Simulation summary

compound & space group & system & functional & remark & result & observed \\
\hline
tetragonal BaTi2Sb2S & P4/mmm, tetragonal & - & DFT (PBE) & - & average DOS within approximately ±0.2 eV of the Fermi level 0.780 states/eV per atom; electron spin polarization in an energy window around E_F 35.84 %; highest spin moment of any atom 0.829 Bohr magnetons & - \\
trigonal GeWS2Te2 & P3m1, trigonal & - & rev-vdW-DF2 & - & average volume per atom 22.5 Å^3/atom & - \\
hexagonal FePd (iron palladium) & P63/mmc, hexagonal & - & TPSS & - & calculated E_gap 0.00 eV & - \\
Na2PdC2 & P-3m1 & +2% biaxial strain in the (0001) plane & DFT (PBEsol) & - & average volume per atom 18.6 Å^3/atom & - \\
fluorite calcium difluoride & - & - & mBJ & - & calculated E_gap 10.34 eV & band gap 12.5 eV \\
rutile (titanium(IV) oxide) & - & +1% equibiaxial strain in (001) & DFT (PBEsol) & - & (001) out-of-plane strain -0.619 % & - \\
orthorhombic KLaHf2O6 (potassium lanthanum hafnium oxide) & Amm2, orthorhombic & - & AM05 & doubtful & orientationally averaged effective hole mass (harmonic average) 1.401 m_0 & - \\
rocksalt titanium(IV) carbide & Fm-3m, cubic & - & DFT (PBE) & without LO-TO splitting & highest-frequency Γ mode without LO–TO splitting 515 1/cm & - \\